First-principles data

ZnTiNb2O8 (P2) was studied in r2SCAN+rVV10, without spin-orbit coupling, over all directions, where its electron band mass equals 3.75 m_e.
Within HSE06 with spin-orbit coupling where it matters, over all directions, GaSb3O6 (Cmc2_1) is found to have an electron band mass of 1.22 m_e.
Within HSE06 with spin-orbit coupling where it matters, over all directions, PbZrO4 (I4_1/a) is found to have an electron band mass of 0.45 m_e.
Within HSE06 with spin-orbit coupling where it matters, over all directions, double perovskite Sr2MgUO6 (remark: or more) is found to have an electron band mass of 50.00 m_e.
SrTi2O5 (Pnma) was studied in HSE06 with spin-orbit coupling where it matters, over all directions, where its electron band mass equals 2.00 m_e.
Within HSE06 with spin-orbit coupling where it matters, over all directions, SrZnO2 (strontium zinc oxide) (Pnma) is found to have an electron band mass of 0.35 m_e.
Zn2TeO5 (C2/c) was studied in r2SCAN+rVV10, where its electron band mass equals 0.28 m_e.
Sr4TiSn5O16 (Cm) (carriers: electrons) was studied in HSE06 with spin-orbit coupling where it matters, over all directions, where its electron band mass equals 0.46 m_e.